formula & symmetry & theory & remark & alloy formation enthalpy from the Pmmm parent compounds PtHg$_{4}$Cu$_{3}$ and PtAg$_{4}$Cu$_{3}$ [meV/atom] \\
\hline
Cu$_{3}$Hg$_{2}$Ag$_{2}$Pt & No. 47 & r²SCAN & doubtful: the cell and its end members may not have kept one structure & -27.69 \\